First-principles data

Calculations on Mg₃Al₂Se₆ [R3, no. 146] with r²SCAN+rVV10 shifted to the HSE06 gap yield an E_onset (direct absorption, α = 1/μm) of 3.50 eV, a theoretical excess of the optical onset over the energy gap of 0.34 eV, an E_onset (direct absorption, α = 10/μm) of 4.46 eV, an optical absorption coefficient for vertical transitions at a wavelength of 589 nm of 0.00 per μm and a photovoltaic efficiency limit of a 0.5 μm film from direct optical transitions of 1.8 %.
With r²SCAN shifted to the HSE06 gap, we obtain for Ho3(SeO3)4F [P63mc] (remark: 4f levels left out) an E_onset (direct absorption, α = 1/μm) of 5.83 eV, a theoretical excess of the optical onset over the energy gap of 0.39 eV, an E_onset (direct absorption, α = 10/μm) of 5.98 eV, an optical absorption coefficient for vertical transitions at a wavelength of 589 nm of 0.00 per μm and a photovoltaic efficiency limit of a 0.5 μm film from direct optical transitions of 0.0 %.
Calculations on Pb2O(OH)I [C2/m] with r²SCAN+rVV10 shifted to the HSE06 gap yield an E_onset (direct absorption, α = 1/μm) of 3.18 eV, a theoretical excess of the optical onset over the energy gap of 0.31 eV, an E_onset (direct absorption, α = 10/μm) of 3.65 eV, an optical absorption coefficient for vertical transitions at a wavelength of 589 nm of 0.00 per μm and a photovoltaic efficiency limit of a 0.5 μm film from direct optical transitions of 2.9 %.
With r²SCAN+rVV10 shifted to the HSE06 gap, we obtain for Fr₄HfS₄ [I-42m, no. 121] an E_onset (direct absorption, α = 1/μm) of 3.87 eV, a theoretical excess of the optical onset over the energy gap of 0.28 eV, an E_onset (direct absorption, α = 10/μm) of 4.37 eV, an optical absorption coefficient for vertical transitions at a wavelength of 589 nm of 0.00 per μm and a photovoltaic efficiency limit of a 0.5 μm film from direct optical transitions of 0.1 %.
Calculations on K₂Ag₂GeBr₆ [C2/m, no. 12] with r²SCAN+rVV10 shifted to the HSE06 gap yield an E_onset (direct absorption, α = 1/μm) of 2.80 eV, a theoretical excess of the optical onset over the energy gap of 0.11 eV, an E_onset (direct absorption, α = 10/μm) of 3.30 eV, an optical absorption coefficient for vertical transitions at a wavelength of 589 nm of 0.00 per μm and a photovoltaic efficiency limit of a 0.5 μm film from direct optical transitions of 6.5 %.
With r²SCAN+rVV10 shifted to the HSE06 gap, we obtain for TlSbCl₆ [C2/c, no. 15] an E_onset (direct absorption, α = 1/μm) of 3.51 eV, a theoretical excess of the optical onset over the energy gap of 0.10 eV, an E_onset (direct absorption, α = 10/μm) of 3.73 eV, an optical absorption coefficient for vertical transitions at a wavelength of 589 nm of 0.00 per μm and a photovoltaic efficiency limit of a 0.5 μm film from direct optical transitions of 1.2 %.
Calculations on C18H6S3 [P21] with r²SCAN+rVV10 shifted to the HSE06 gap yield an E_onset (direct absorption, α = 1/μm) of 3.26 eV, a theoretical excess of the optical onset over the energy gap of 0.01 eV, an E_onset (direct absorption, α = 10/μm) of 3.42 eV, an optical absorption coefficient for vertical transitions at a wavelength of 589 nm of 0.00 per μm and a photovoltaic efficiency limit of a 0.5 μm film from direct optical transitions of 2.5 %.
With r²SCAN shifted to the HSE06 gap+SOC, we obtain for CsTlBeBr₄ [P2₁/m, no. 11] an E_onset (direct absorption, α = 1/μm) of 4.14 eV, a theoretical excess of the optical onset over the energy gap of 0.08 eV, an E_onset (direct absorption, α = 10/μm) of 4.52 eV, an optical absorption coefficient for vertical transitions at a wavelength of 589 nm of 0.00 per μm and a photovoltaic efficiency limit of a 0.5 μm film from direct optical transitions of 0.0 %.
With r²SCAN+U shifted to the HSE06 gap, we obtain for Ag₂NiInF₇ weberite an E_onset (direct absorption, α = 1/μm) of 4.25 eV, a theoretical excess of the optical onset over the energy gap of 0.96 eV, an E_onset (direct absorption, α = 10/μm) of 6.68 eV, an optical absorption coefficient for vertical transitions at a wavelength of 589 nm of 0.00 per μm and a photovoltaic efficiency limit of a 0.5 μm film from direct optical transitions of 0.3 %.
With r²SCAN+rVV10 shifted to the HSE06 gap, we obtain for C₆H₁₂N₂S₂ [P2₁/c, no. 14] an E_onset (direct absorption, α = 1/μm) of 5.40 eV, a theoretical excess of the optical onset over the energy gap of 0.22 eV, an E_onset (direct absorption, α = 10/μm) of 5.79 eV, an optical absorption coefficient for vertical transitions at a wavelength of 589 nm of 0.00 per μm and a photovoltaic efficiency limit of a 0.5 μm film from direct optical transitions of 0.0 %.
Calculations on Rb₃(B₁₂H₁₂)I [R-3m, no. 166] with r²SCAN shifted to the HSE06 gap yield an E_onset (direct absorption, α = 1/μm) of 5.93 eV, a theoretical excess of the optical onset over the energy gap of 0.14 eV, an E_onset (direct absorption, α = 10/μm) of 6.81 eV, an optical absorption coefficient for vertical transitions at a wavelength of 589 nm of 0.00 per μm and a photovoltaic efficiency limit of a 0.5 μm film from direct optical transitions of 0.0 %.
Calculations on C₁₀H₁₃BrO₂ [P2₁, no. 4] with r²SCAN+rVV10 shifted to the HSE06 gap yield an E_onset (direct absorption, α = 1/μm) of 4.42 eV, a theoretical excess of the optical onset over the energy gap of 0.03 eV, an E_onset (direct absorption, α = 10/μm) of 4.52 eV, an optical absorption coefficient for vertical transitions at a wavelength of 589 nm of 0.00 per μm and a photovoltaic efficiency limit of a 0.5 μm film from direct optical transitions of 0.0 %.
Calculations on K₃PaGe₂O₈ [P-3m1, no. 164] with r²SCAN shifted to the HSE06 gap yield an E_onset (direct absorption, α = 1/μm) of 4.77 eV, a theoretical excess of the optical onset over the energy gap of 0.57 eV, an E_onset (direct absorption, α = 10/μm) of 5.34 eV, an optical absorption coefficient for vertical transitions at a wavelength of 589 nm of 0.00 per μm and a photovoltaic efficiency limit of a 0.5 μm film from direct optical transitions of 0.0 %.
With r²SCAN+U shifted to the HSE06 gap, we obtain for LiGaV₄O₈ [I-4, no. 82] an E_onset (direct absorption, α = 1/μm) of 2.87 eV, a theoretical excess of the optical onset over the energy gap of 0.16 eV, an E_onset (direct absorption, α = 10/μm) of 2.95 eV, an optical absorption coefficient for vertical transitions at a wavelength of 589 nm of 0.00 per μm and a photovoltaic efficiency limit of a 0.5 μm film from direct optical transitions of 5.4 %.
With r²SCAN shifted to the HSE06 gap, we obtain for Cs₂NaC₆N₉ [P6₃/m, no. 176] an E_onset (direct absorption, α = 1/μm) of 6.31 eV, a theoretical excess of the optical onset over the energy gap of 0.58 eV, an E_onset (direct absorption, α = 10/μm) of 6.56 eV, an optical absorption coefficient for vertical transitions at a wavelength of 589 nm of 0.00 per μm and a photovoltaic efficiency limit of a 0.5 μm film from direct optical transitions of 0.0 %.
Calculations on C₅H₅CoN₇O₂ [P2₁/c, no. 14] with r²SCAN+rVV10 shifted to the HSE06 gap yield an E_onset (direct absorption, α = 1/μm) of 3.42 eV, a theoretical excess of the optical onset over the energy gap of 0.09 eV, an E_onset (direct absorption, α = 10/μm) of 4.32 eV, an optical absorption coefficient for vertical transitions at a wavelength of 589 nm of 0.00 per μm and a photovoltaic efficiency limit of a 0.5 μm film from direct optical transitions of 1.4 %.
Calculations on Na3SiO3(OH)·H2O [P21/c] with r²SCAN shifted to the HSE06 gap yield an E_onset (direct absorption, α = 1/μm) of 6.48 eV, a theoretical excess of the optical onset over the energy gap of 0.72 eV, an E_onset (direct absorption, α = 10/μm) of 7.18 eV, an optical absorption coefficient for vertical transitions at a wavelength of 589 nm of 0.00 per μm and a photovoltaic efficiency limit of a 0.5 μm film from direct optical transitions of 0.0 %.
Calculations on C₁₀H₁₃N₅O₄ [P2₁, no. 4] with r²SCAN+rVV10 shifted to the HSE06 gap yield an E_onset (direct absorption, α = 1/μm) of 4.75 eV, a theoretical excess of the optical onset over the energy gap of 0.02 eV, an E_onset (direct absorption, α = 10/μm) of 4.75 eV, an optical absorption coefficient for vertical transitions at a wavelength of 589 nm of 0.00 per μm and a photovoltaic efficiency limit of a 0.5 μm film from direct optical transitions of 0.0 %.
Calculations on Cs₄KI₅ [I4/mmm, no. 139] with r²SCAN shifted to the HSE06 gap+SOC yield an E_onset (direct absorption, α = 1/μm) of 4.62 eV, a theoretical excess of the optical onset over the energy gap of 0.04 eV, an E_onset (direct absorption, α = 10/μm) of 5.22 eV, an optical absorption coefficient for vertical transitions at a wavelength of 589 nm of 0.00 per μm and a photovoltaic efficiency limit of a 0.5 μm film from direct optical transitions of 0.0 %.
Calculations on KCaBeCl₅ [C2/c, no. 15] with r²SCAN+rVV10 shifted to the HSE06 gap yield an E_onset (direct absorption, α = 1/μm) of 7.25 eV, a theoretical excess of the optical onset over the energy gap of 0.15 eV, an E_onset (direct absorption, α = 10/μm) of 7.53 eV, an optical absorption coefficient for vertical transitions at a wavelength of 589 nm of 0.00 per μm and a photovoltaic efficiency limit of a 0.5 μm film from direct optical transitions of 0.0 %.
Calculations on Ca₃TeO₄Br₂ [Amm2, no. 38] with r²SCAN shifted to the HSE06 gap yield an E_onset (direct absorption, α = 1/μm) of 5.47 eV, a theoretical excess of the optical onset over the energy gap of 0.78 eV, an E_onset (direct absorption, α = 10/μm) of 5.67 eV, an optical absorption coefficient for vertical transitions at a wavelength of 589 nm of 0.00 per μm and a photovoltaic efficiency limit of a 0.5 μm film from direct optical transitions of 0.0 %.
Calculations on SrCa(OH)₂Br₂ [P3m1, no. 156] with r²SCAN shifted to the HSE06 gap yield an E_onset (direct absorption, α = 1/μm) of 5.77 eV, a theoretical excess of the optical onset over the energy gap of 0.03 eV, an E_onset (direct absorption, α = 10/μm) of 6.88 eV, an optical absorption coefficient for vertical transitions at a wavelength of 589 nm of 0.00 per μm and a photovoltaic efficiency limit of a 0.5 μm film from direct optical transitions of 0.0 %.
With r²SCAN+rVV10 shifted to the HSE06 gap, we obtain for C12H8CuN4O2 [P21] an E_onset (direct absorption, α = 1/μm) of 3.46 eV, a theoretical excess of the optical onset over the energy gap of 0.33 eV, an E_onset (direct absorption, α = 10/μm) of 3.99 eV, an optical absorption coefficient for vertical transitions at a wavelength of 589 nm of 0.00 per μm and a photovoltaic efficiency limit of a 0.5 μm film from direct optical transitions of 1.2 %.
Calculations on PbZrO3 [P4mm] with r²SCAN shifted to the HSE06 gap yield an E_onset (direct absorption, α = 1/μm) of 3.74 eV, a theoretical excess of the optical onset over the energy gap of 0.56 eV, an E_onset (direct absorption, α = 10/μm) of 4.69 eV, an optical absorption coefficient for vertical transitions at a wavelength of 589 nm of 0.00 per μm and a photovoltaic efficiency limit of a 0.5 μm film from direct optical transitions of 0.3 %.
Calculations on Ba₂Co₂F₁₁ [P3₂, no. 145] with r²SCAN+U shifted to the HSE06 gap yield an E_onset (direct absorption, α = 1/μm) of 4.01 eV, a theoretical excess of the optical onset over the energy gap of 0.01 eV, an E_onset (direct absorption, α = 10/μm) of 4.88 eV, an optical absorption coefficient for vertical transitions at a wavelength of 589 nm of 0.00 per μm and a photovoltaic efficiency limit of a 0.5 μm film from direct optical transitions of 0.0 %.
Calculations on wurtzite-derived Zn₃MoN₄ with r²SCAN shifted to the HSE06 gap yield an E_onset (direct absorption, α = 1/μm) of 3.66 eV, a theoretical excess of the optical onset over the energy gap of 0.37 eV, an E_onset (direct absorption, α = 10/μm) of 3.73 eV, an optical absorption coefficient for vertical transitions at a wavelength of 589 nm of 0.00 per μm and a photovoltaic efficiency limit of a 0.5 μm film from direct optical transitions of 0.6 %.
Calculations on CsK₂MnBr₅ [I4/mcm, no. 140] with r²SCAN+U+rVV10 shifted to the HSE06 gap yield an E_onset (direct absorption, α = 1/μm) of 5.00 eV, a theoretical excess of the optical onset over the energy gap of 0.18 eV, an E_onset (direct absorption, α = 10/μm) of 5.25 eV, an optical absorption coefficient for vertical transitions at a wavelength of 589 nm of 0.00 per μm and a photovoltaic efficiency limit of a 0.5 μm film from direct optical transitions of 0.0 %.
Calculations on C₄H₁₂AlN [P2₁/c, no. 14] with r²SCAN+rVV10 shifted to the HSE06 gap yield an E_onset (direct absorption, α = 1/μm) of 6.69 eV, a theoretical excess of the optical onset over the energy gap of 0.19 eV, an E_onset (direct absorption, α = 10/μm) of 7.14 eV, an optical absorption coefficient for vertical transitions at a wavelength of 589 nm of 0.00 per μm and a photovoltaic efficiency limit of a 0.5 μm film from direct optical transitions of 0.0 %.
With r²SCAN shifted to the HSE06 gap, we obtain for kononovite (NaMg(SO₄)F) an E_onset (direct absorption, α = 1/μm) of 9.11 eV, a theoretical excess of the optical onset over the energy gap of 1.23 eV, an E_onset (direct absorption, α = 10/μm) of 9.72 eV, an optical absorption coefficient for vertical transitions at a wavelength of 589 nm of 0.00 per μm and a photovoltaic efficiency limit of a 0.5 μm film from direct optical transitions of 0.0 %.
Calculations on SrTe₃O₈ [P4₂/m, no. 84] with r²SCAN shifted to the HSE06 gap yield an E_onset (direct absorption, α = 1/μm) of 3.90 eV, a theoretical excess of the optical onset over the energy gap of 0.18 eV, an E_onset (direct absorption, α = 10/μm) of 4.11 eV, an optical absorption coefficient for vertical transitions at a wavelength of 589 nm of 0.00 per μm and a photovoltaic efficiency limit of a 0.5 μm film from direct optical transitions of 0.1 %.
With r²SCAN shifted to the HSE06 gap, we obtain for BaSO4 [Pnma] an E_onset (direct absorption, α = 1/μm) of 8.50 eV, a theoretical excess of the optical onset over the energy gap of 0.38 eV, an E_onset (direct absorption, α = 10/μm) of 8.76 eV, an optical absorption coefficient for vertical transitions at a wavelength of 589 nm of 0.00 per μm and a photovoltaic efficiency limit of a 0.5 μm film from direct optical transitions of 0.0 %.
With r²SCAN+rVV10 shifted to the HSE06 gap, we obtain for KGe₂Cl₅ [I4/mcm, no. 140] an E_onset (direct absorption, α = 1/μm) of 3.62 eV, a theoretical excess of the optical onset over the energy gap of 0.13 eV, an E_onset (direct absorption, α = 10/μm) of 3.80 eV, an optical absorption coefficient for vertical transitions at a wavelength of 589 nm of 0.00 per μm and a photovoltaic efficiency limit of a 0.5 μm film from direct optical transitions of 0.8 %.